crystal, space group, functional, result
Ti12CoAl3, #123, DFT (r2SCAN), Ti 3d PDOS per atom integrated over occupied states 3.0; E_F-referenced center of mass of the occupied Ti 3d partial DOS -1.29 eV; Co 3d PDOS per atom integrated over occupied states 7.7; E_F-referenced center of mass of the occupied Co 3d partial DOS -2.24 eV; Al 3p PDOS per atom integrated over occupied states 2.7; E_F-referenced center of mass of the occupied Al 3p partial DOS -2.45 eV
Ba2AlTaO6, #166, DFT (r2SCAN), Ba 5p PDOS per atom integrated over occupied states 5.9; VBM-referenced center of mass of the occupied Ba 5p partial DOS -10.64 eV; Al 3p PDOS per atom integrated over occupied states 0.6; VBM-referenced center of mass of the occupied Al 3p partial DOS -3.90 eV; Ta 5d PDOS per atom integrated over occupied states 2.5; VBM-referenced center of mass of the occupied Ta 5d partial DOS -3.77 eV
ZrV6P4, #187, DFT (r2SCAN), Zr 4d PDOS per atom integrated over occupied states 3.2; E_F-referenced center of mass of the occupied Zr 4d partial DOS -3.00 eV; V 3d PDOS per atom integrated over occupied states 4.1; E_F-referenced center of mass of the occupied V 3d partial DOS -2.13 eV; P 3p PDOS per atom integrated over occupied states 3.7; E_F-referenced center of mass of the occupied P 3p partial DOS -4.75 eV
Sr2CaPd3Sb4, #115, r2SCAN+rVV10, Pd 4d PDOS per atom integrated over occupied states 9.4; E_F-referenced center of mass of the occupied Pd 4d partial DOS -3.07 eV; Sb 5s PDOS per atom integrated over occupied states 1.7; E_F-referenced center of mass of the occupied Sb 5s partial DOS -9.35 eV; Sb 5p PDOS per atom integrated over occupied states 4.0; E_F-referenced center of mass of the occupied Sb 5p partial DOS -2.75 eV
C13H16ClN5O3PtS, #2, r2SCAN+rVV10, Cl 3p PDOS per atom integrated over occupied states 5.5; VBM-referenced center of mass of the occupied Cl 3p partial DOS -2.23 eV
YIr2CuB, #123, DFT (r2SCAN), Y 4d PDOS per atom integrated over occupied states 2.0; E_F-referenced center of mass of the occupied Y 4d partial DOS -3.64 eV; Ir 5d PDOS per atom integrated over occupied states 8.0; E_F-referenced center of mass of the occupied Ir 5d partial DOS -3.40 eV; Cu 3d PDOS per atom integrated over occupied states 9.7; E_F-referenced center of mass of the occupied Cu 3d partial DOS -3.68 eV
Y6Co2Bi, #71, DFT (r2SCAN), Bi 6p PDOS per atom integrated over occupied states 3.7; E_F-referenced center of mass of the occupied Bi 6p partial DOS -3.24 eV
La6ON5, C2/m, DFT (r2SCAN), N 2p PDOS per atom integrated over occupied states 4.0; E_F-referenced center of mass of the occupied N 2p partial DOS -2.37 eV
Cs2Ce2PaS6, #12, r2SCAN+rVV10, Cs 5p PDOS per atom integrated over occupied states 6.0; VBM-referenced center of mass of the occupied Cs 5p partial DOS -9.74 eV; Ce 5d PDOS per atom integrated over occupied states 1.7; Ce 4f PDOS per atom integrated over occupied states 1.2; VBM-referenced center of mass of the occupied Ce 4f partial DOS -0.58 eV; Pa 6d PDOS per atom integrated over occupied states 2.3
PdP2S6, C2, r2SCAN+rVV10, Pd 4d PDOS per atom integrated over occupied states 8.6; VBM-referenced center of mass of the occupied Pd 4d partial DOS -3.81 eV; P 3p PDOS per atom integrated over occupied states 2.9; S 3p PDOS per atom integrated over occupied states 4.4; VBM-referenced center of mass of the occupied S 3p partial DOS -2.71 eV
Tl3Nd2HoS6, #12, r2SCAN+rVV10, Tl 6s PDOS per atom integrated over occupied states 1.9; VBM-referenced center of mass of the occupied Tl 6s partial DOS -4.53 eV; Tl 6p PDOS per atom integrated over occupied states 0.9; Nd 5d PDOS per atom integrated over occupied states 1.8; Ho 5d PDOS per atom integrated over occupied states 1.8; S 3p PDOS per atom integrated over occupied states 4.7
Zr3CoNiAuAl3, #174, DFT (r2SCAN), Au 5d PDOS per atom integrated over occupied states 9.5; E_F-referenced center of mass of the occupied Au 5d partial DOS -5.74 eV; Al 3p PDOS per atom integrated over occupied states 2.4; E_F-referenced center of mass of the occupied Al 3p partial DOS -3.10 eV